Q: What does r²SCAN+rVV10 give for TlSe-type In0.5Ga0.5Se (I4/mcm)?
A: The abs. cross section per particle volume (small sphere in water, 400–700 nm) is 8.2 μm²/μm³ and the abs. cross section per particle volume (small sphere in water, 700–1350 nm) is 4.4 μm²/μm³.

Task: estimate the r²SCAN result for CaAc2H8 (Immm).
Answer: electron occupation of the 6d subshell per actinium atom 2.0, centre of gravity of the occupied Ac 6d states with respect to the top of the valence band -2.60 eV, electron occupation of the 5f subshell per actinium atom 0.5, centre of gravity of the occupied Ac 5f states with respect to the top of the valence band -1.76 eV, electron occupation of the 1s subshell per hydrogen atom 1.2 and centre of gravity of the occupied H 1s states with respect to the top of the valence band -2.33 eV

Task: estimate the r²SCAN result for Ti5C4O (Immm).
Answer: average Bader volume of Ti 7.9 Å^3, average Bader volume of C 12.5 Å^3 and average Bader volume of O 11.0 Å^3

Task: estimate the r²SCAN result for Zr4BiSbAs2 (P-6m2).
Answer: electric field gradient V_zz at Bi -11.7 ×10²¹ V/m², bismuth electric field gradient (EFG) asymmetry parameter 0.00, absolute value of eQV_zz/h at the bismuth nucleus 120 MHz, max. NQR freq. (Bi) 19.9 MHz, electric field gradient V_zz at Sb -4.66 ×10²¹ V/m² and antimony electric field gradient (EFG) asymmetry parameter 0.00

Task: estimate the r²SCAN result for Li2Mg2Si4O11 (P-1).
Answer: shear modulus G 48.1 GPa, Young's modulus 121 GPa, Poisson ratio (ν) 0.25, density 2.86 g cm⁻³, bulk modulus −V(∂P/∂V) 79.4 GPa and universal anisotropy index A^U 2.1

Q: What does r²SCAN give for CaYGa2Al2 (P-3m1)?
A: The interband ε_2 averaged over 800–2500 nm is 23.

Task: estimate the r²SCAN+rVV10 result for K3La3US8 (R-3m).
Answer: ab-plane effective electron mass 2.0 m_0

Q: What does r²SCAN give for Ca5Au2Sn (I4/mcm)?
A: The ρλ along the worst axis is 41.1 ×10⁻¹⁶ Ω m².

Q: What does r²SCAN+U give for Sr2LuCrO6 (C2/m)?
A: The electron occupation of the 5d subshell per lutetium atom is 1.4, the centre of gravity of the occupied Lu 5d states with respect to the top of the valence band is -3.03 eV, the electron occupation of the 4f subshell per lutetium atom is 14, the centre of gravity of the occupied Lu 4f states with respect to the top of the valence band is -1.99 eV, the electron occupation of the 3d subshell per chromium atom is 3.8 and the centre of gravity of the occupied Cr 3d states with respect to the top of the valence band is -3.92 eV.

Q: What does r²SCAN+rVV10 give for CaSb2F12 (C2)?
A: The electron effective mass is 0.85 m_0.

Q: What does r²SCAN give for CaIn2S4 (Cmcm)?
A: The formation energy per atom is -1.22 eV atom⁻¹.

Q: What does r²SCAN+rVV10 give for RbAg2IBr6 (P1)?
A: The average Bader volume of Rb is 29.4 Å^3, the average Bader volume of Ag is 23.1 Å^3, the average Bader volume of I is 31.7 Å^3 and the average Bader volume of Br is 35.8 Å^3.

Task: estimate the r²SCAN result for Ti2MoZn (Fm-3m).
Answer: interband contribution to ε_2 at 3 eV 23 and interband contribution to ε_2 at 5 eV 8.5

Task: estimate the r²SCAN result for TaCoNi4 (P6/mmm).
Answer: size of the spin moment per tantalum atom with spin-orbit interaction included 0.16 μB, size of the spin moment per cobalt atom with spin-orbit interaction included 1.22 μB and net spin magnetisation including spin-orbit coupling 1.27 μB per formula unit

Task: estimate the r²SCAN result for Ca3Hg2In (P4/mmm).
Answer: wavelength of the dip in reflectivity 490 nm and reflectance at the dip minimum 51 %

Task: estimate the r²SCAN result for AcScPuO6 (P-31c).
Answer: total magnetic moment per atom 0.22 μB/atom